According to r2SCAN meta-GGA, dolomite CaMgC2O6 (R-3) (+1.6% uniaxial strain along [11-20], other dimensions held) has an average nearest-neighbor distance of 1.476 angstrom, a d_min(Ca–first shell) of 2.384 angstrom and a distance from calcium to the furthest atom in its first coordination sphere of 2.406 angstrom.
At the r2SCAN meta-GGA level, 4H-Ge (P63/mmc) (+3% uniaxial strain along [0001], other dimensions held) shows an average nearest-neighbor distance of 2.470 angstrom, a d_min(Ge–first shell) of 2.470 angstrom and a distance from germanium to the furthest atom in its first coordination sphere of 2.527 angstrom.
At the r2SCAN meta-GGA level, tetragonal Ge3 P4 Pd1 (I-42m) (same cell size and shape as PdSi3P4) shows an average nearest-neighbor distance of 2.263 angstrom and a ⟨d⟩ from the Ge site to its 4 NNs of 2.289 angstrom.
At the DFT (PBEsol) level, monoclinic Ag1 Mn1 Se4 Sn1 Zn1 (C2) (up-up-down spin configuration) shows an average nearest-neighbor distance of 2.507 angstrom.
According to r2SCAN meta-GGA, SnSi4Ge5 (Imm2) (+6.75% shear strain between [100] and [001]) has an average nearest-neighbor distance of 2.407 angstrom, a d_min(Sn–first shell) of 2.518 angstrom and a distance from tin to the furthest atom in its first coordination sphere of 2.592 angstrom.
At the HSE06+D3 level, rhombohedral Sb2 Sc2 Se3 Te3 (R3m) (-1.5% equibiaxial strain in (0001), other strain components zero) shows an average nearest-neighbor distance of 2.808 angstrom, a d_min(Se–first shell) of 2.658 angstrom and a distance from selenium to the furthest atom in its first coordination sphere of 3.077 angstrom.
At the HSE06 hybrid DFT level, monoclinic Mg1 Na4 Se6 Si2 (C2) (-3% [100] uniaxial strain, lateral dimensions fixed) shows an average nearest-neighbor distance of 2.509 angstrom, a d_min(Si–first shell) of 2.261 angstrom and a distance from silicon to the furthest atom in its first coordination sphere of 2.297 angstrom.
At the r2SCAN meta-GGA level, tetragonal Co4 Mo1 Nb5 (P4/mmm) (same cell size and shape as Nb5MoRu4) (remark: doubtful: the cells may be in different spin or electronic states, so their differences needn't come from the stated change) shows an average nearest-neighbor distance of 2.743 angstrom and a ⟨d⟩ from the Co site to its 14 NNs of 2.924 angstrom.
At the r2SCAN+D3(BJ) level, 2H-NbSe2 (P6_3/mmc) (+2% [11-20] uniaxial strain, lateral dimensions fixed) shows an average nearest-neighbor distance of 2.599 angstrom, a d_min(Se–first shell) of 2.599 angstrom and a distance from selenium to the furthest atom in its first coordination sphere of 2.611 angstrom.
According to r2SCAN meta-GGA, trigonal C1 Hf6 N2 (P-31m) (-1.5% equibiaxial strain in (10-10), other strain components zero) has an average nearest-neighbor distance of 2.232 angstrom, a d_min(C–first shell) of 2.239 angstrom and a distance from carbon to the furthest atom in its first coordination sphere of 2.262 angstrom.
According to r2SCAN meta-GGA, cubic Au1 Cu1 (Pm-3m) (same cell size and shape as PdCu) has an average nearest-neighbor distance of 2.584 angstrom and a ⟨d⟩ from the Au site to its 8 NNs of 2.584 angstrom.
According to DFT (PBEsol), tetragonal Cr3 Sc1 Ti2 (P4/mmm) (+3.6% equibiaxial strain in (001), other strain components zero) (remark: doubtful) has an average nearest-neighbor distance of 2.721 angstrom, a d_min(Cr–first shell) of 2.667 angstrom and a distance from chromium to the furthest atom in its first coordination sphere of 3.199 angstrom.